Calculated properties

| Compound | Space group | System | Method | net magnetization [μ_B/atom] | measured |
|---|---|---|---|---|---|
| MnBC | P-6m2 | - | PBEsol | 1.17 | - |
| RbCuMnN2 | P-4m2 | under 1.5 GPa | LDA | 0.55 | - |
| MnCoPdNi | Pmm2 | (010) plane strained biaxially by +2%, remaining dimensions unchanged | LDA | 1.51 | - |
| L12 Fe3Ni | - | [001] axis strained by +1%, remaining dimensions unchanged | PBEsol | 1.55 | - |
| alpha-bismuth iron oxide | - | +2.4% equibiaxial strain in (0001) | PBE | 0.00 | BiFeO3 (perovskite): saturation moment per atom 0.01 μB (in a saturating field, 5 K, weak ferromagnetism of canted antiferromagnet, epitaxial film, SQUID magnetometry) |
| CoNiO4 | - | sheet, +2% uniaxial strain along a shortest lattice vector | HSE06 | 0.17 | - |
| Sr2CuTeO6 (strontium copper tellurate) | I4/m | +1.6% equibiaxial strain in (001) | PBEsol | 0.10 | - |
| CePd2Ga2 | P4/nmm | - | r2SCAN | 0.18 | - |